Simulation summary

Compound; Space group; System; Functional; Remark; Result; observed
L12 Pd3Fe; -; -; r²SCAN; -; net magnetic moment 1.12 μB/atom; saturation moment per atom = 1 μB (Cu3Au type, approximate value)
Sn2Hg2Ca3Sr; P-4m2, no. 115; uniaxial ε_[001] = +3%, ε⊥ = 0; PBE; doubtful; energy relative to the unstrained cell 5.525 meV/atom; -